{"formula": "Cd4 S2 Se1 Te1", "sg": "#6", "xc": "r2SCAN", "conduction-band effective mass [mₑ]": 0.12}